{"compound": "cubic AlSb", "space_group": "F4̄3m", "system": "tensile loading in the [111] direction, uniaxial stress state", "method": "DFT (r2SCAN)", "min. Al-Sb distance at max. stress (neighbors defined at zero strain) [Å]": 2.7, "longest Al-Sb distance at maximum stress among pairs that are neighbours in the undeformed lattice [Å]": 3.11}
{"compound": "reaction 2 Ni(acac)2(g) + 7/2 [Al(N(CH3)2)3]2(g) + 13/2 H2(g) → Ni2Al3(s) + 4 Al(N(CH3)2)2(acac)(g) + 13 HN(CH3)2(g)", "system": "acac: acetylacetonate", "method": "ωB97M-V with measured sublimation enthalpies and rev-vdW-DF2's formation energy of the solid", "remark": "this method missed its lab check", "reaction enthalpy at 298 K [eV]": -0.62}
{"compound": "TiN(111), with a full layer of NH in the places of the next N", "system": "C atom (in CO2; bonded to 2 O, and to N of the surface) of reacted CO2 (turned into CHNO2 (with NH from the slab, on Ti)), coverage 1.08 per nm²", "method": "r2SCAN on r2SCAN+rVV10 geometries", "remark": "an idealized termination; other products may be lower", "ground-state Bader charge of C [e]": 1.96, "Q_Bader of C (final state, incl. core-hole charge) [e]": 0.57, "core-hole-induced increase in the adsorbate's Bader electron count (overestimates CT)": 1.37}
{"compound": "fluorinated monoclinic ZrO2(-111), with 18.0 F per nm²", "system": "reaction Zr(HCOO)3* + F* + HCOOH(g) → Zr(HCOO)4* + HF(g) at a top Zr atom (originally bonded to 6 F; already out on the surface, 6.4 Å from its lattice site), in a rebuilt form of the surface, 1.33 nm² cell", "method": "r2SCAN+rVV10", "remark": "not checked against measurements; includes a rearrangement of the surface; the last uptake includes an O atom's return to its site; the surface has many rebuilt forms, and lower ones may exist; the surface is metastable, as it has a lower form", "ligand uptake energy (negative = exothermic) [eV]": -0.11}
{"compound": "amorphous 3:2:1 indium-gallium-zinc oxide", "system": "Zn atom (neighbours O at 2.01, 2.02, 2.04, 2.15 and 2.22 Å; nearest metal Ga at 2.96 Å; 3.84 Å from the defect) at an O vacancy (charge +2; the missing O was bonded to 1 In and 2 Ga; nearest metals Ga at 1.7 Å, In at 2.3 Å, Ga at 2.9 Å, Ga at 3.0 Å and In at 3.5 Å)", "method": "HSE06 on r2SCAN geometries", "remark": "such values missed their lab check; a learned potential made the glass", "⁶⁷Zn NMR quadrupolar coupling parameter C_Q [MHz]": 19.5, "EFG asymmetry parameter η": 0.81}
{"compound": "B1-phase Al₀.₆₇Sc₀.₃₃N with Mg occupying 2.08% and Si occupying 2.08% of cation sites", "system": "fully relaxed Al₃₀Sc₁₆SiMgN₄₈ supercell, one special quasi-random structure", "method": "r2SCAN+rVV10", "Al effective coordination number": 5.8, "average bond length of Al [Å]": 2.067, "Sc effective coordination number": 5.9, "average bond length of Sc [Å]": 2.162, "Mg effective coordination number": 5.9, "average bond length of Mg [Å]": 2.151}
{"compound": "wurtzite AlN", "system": "Zr incorporated on the Al sublattice adjacent to interstitial H, charge +1, spin 1/2, about Cs symmetry, nucleus: N with 3 Al at 1.90 to 1.92 Å and 1 Zr at 2.09 Å, 2.19 Å from the atom with the most spin", "method": "r2SCAN on HSE06 geometries", "remark": "this charge is never the stable one; in a test radical the isotropic part was over 25% off the all-electron value", "¹⁴N isotropic hyperfine coupling constant [MHz]": 8.02, "axial part b of the ¹⁴N hyperfine interaction (A∥ = a_iso + 2b) [MHz]": 2.98}
{"compound": "gaseous WCl5(OSiMe3)", "system": "name: pentachloro(trimethylsiloxo)tungsten", "method": "PBE0-D3(BJ)//ωB97X-D3(BJ)", "remark": "not checked against measurements", "vertical ionization energy [eV]": 10.10, "vertical electron affinity EA_v [eV]": 3.38, "adiabatic electron affinity (EA_a) [eV]": 3.64, "first VDE of the corresponding monoanion [eV]": 3.86}
{"compound": "a C dangling bond (backed by three Si) near the interface of SiO2 on the polar faces of 4H-SiC", "system": "0.8 Å into the 4H-SiC from interface 2, the C face, (000-1), of 4H-SiC against SiO2, total charge 0, reaction: C• + H2S → C-SH + H", "method": "HSE06 + transition-state theory with a kT/h prefactor", "remark": "one path at one site in one model; the bonds that change differ from those named; not checked against measurements", "log10 of the ZPE-corrected forward rate constant in s⁻¹ at 125 °C": -11.7, "log10 of the ZPE-corrected forward rate constant in s⁻¹ at 400 °C": -1.4}
{"compound": "ZnInGaO4", "space_group": "R3m", "system": "Ce on Ga's site, ordered model, charge +1, no free-carrier scattering, averaged over directions", "method": "r2SCAN + T-matrix and Boltzmann transport", "remark": "this method missed its lab check on dopants that give free carriers; the defect's scattering is probably a little low; the real, disordered material conducts heat much less well", "κL at 300 K with 1 × 10¹⁷ defects/cm³ [W/(m K)]": 24.0, "phonon thermal conductivity at 300 K and a defect density of 1 × 10¹⁸ cm⁻³ [W/(m K)]": 23.9, "κ_lat(300 K) at a defect concentration of 1×10¹⁹ cm⁻³ [W/(m K)]": 23.0, "κL at 300 K with 1 × 10²⁰ defects/cm³ [W/(m K)]": 18.9, "κ_lat(300 K) at a defect concentration of 1×10²¹ cm⁻³ [W/(m K)]": 11.1}
{"compound": "hydroxylated monoclinic ZrO2(-111), with 4.5 bridging OH per nm²", "system": "surface O atom (bonded to Zr, and to Ga of the adsorbate; accepting an H bond from O; 0.3 Å above the adsorbate-free surface's top heavy atom) beside the adsorbed product of the step O-H* + GaMe3 → O-GaMe2* + CH4, coverage 0.75 per nm²", "method": "HSE06 ΔSCF on r2SCAN+rVV10 geometries", "remark": "its lab check passed, but had no case like this; the product may have lower forms", "O 1s binding energy (referenced to the vacuum level of the adsorbate-free surface, calibrated to one measured line) [eV]": 533.74, "O 1s binding energy shift relative to the substrate peak [eV]": -0.90}
{"compound": "antipolar orthorhombic (Pbca) HfO2 with Sc on 12.5% of the cation sites and compensating vacancies on 3.12% of the O sites", "system": "clamped to the polar phase's (001) plane at +2% biaxial strain, in its own lowest orientation, one quasi-random Hf28Sc4O62 cell", "method": "r2SCAN+rVV10", "remark": "not checked against measurements", "shortest edge length of the pseudo-cubic unit cell [Å]": 4.933, "intermediate-length cell edge in the pseudocubic setting [Å]": 5.130, "longest pseudocubic lattice parameter [Å]": 5.309}
{"compound": "a single Al adatom on monolayer WSe2 under 1.5% of biaxial tension", "method": "transition-state theory on r2SCAN+rVV10", "remark": "this method missed its lab check on barriers; may depend on the cell and k-mesh", "single-path hopping rate in the most favourable direction at 25 °C [s⁻¹]": 1.6e+09, "single-path hopping rate in the most favourable direction at 100 °C [s⁻¹]": 9.7e+09, "single-path hopping rate in the most favourable direction at 250 °C [s⁻¹]": 7.4e+10, "single-path hopping rate in the most favourable direction at 400 °C [s⁻¹]": 2.3e+11}
{"compound": "amorphous 1:4:1 indium-gallium-zinc oxide", "system": "O atom (of those within 4 Å) whose 1s level changes most at an O vacancy (charge 0)", "method": "r2SCAN ΔSCF", "remark": "not checked against measurements; a learned potential made the glass; some sites may ionize in a larger cell; some sites include a lasting rearrangement of the glass", "mean O 1s core-level binding-energy shift over 32 sites (relative to the O mean in the defect-free film) [eV]": -0.12, "O 1s core-level binding energy shift relative to the O average in the defect-free film (minimum over 32 sites) [eV]": -1.23, "shift in O 1s core-electron binding energy (ΔCEBE) from the O average of the film without defects, maximum of 32 sites [eV]": 0.91, "1-sigma scatter of the oxygen 1s core-electron binding energy shift (ΔCEBE) across 32 sites [eV]": 0.53, "O 1s BE shift vs. the defect-free film's O mean (average of the 8 sites with 3 Ga as bonded neighbors) [eV]": 0.08, "O 1s XPS binding energy shift from the oxygen average of the defect-free film, mean of the 8 sites coordinated to 1 In and 2 Ga [eV]": 0.05}
{"compound": "sinoite (Si₂N₂O)", "system": "F incorporated on the O sublattice adjacent to P incorporated on the Si sublattice, charge -1, spin 1/2, about C1 symmetry, nucleus: Si with 1 O at 1.64 Å and 3 N at 1.66 to 1.76 Å, 3.42 Å from the atom with the most spin, mean of 2 alike", "method": "DD-PBE0 on HSE06 geometries", "remark": "this charge is never the stable one", "spin density integrated over the atom's Voronoi cell [electrons]": 0.018}
{"compound": "wurtzite BeO", "space_group": "P63mc", "system": "vacancy of O, net spin 0 μB at charge -2 and 1 μB at charge -3", "method": "DFT (r2SCAN)", "remark": "a lower electronic state was found; one charge is never the lowest (negative U); such values missed their lab check", "E(q = -2, Req of q = -3) − E(q = -2, Req of q = -2) [eV]": 2.21, "E(q = -3, Req of q = -2) − E(q = -3, Req of q = -3) [eV]": 1.35}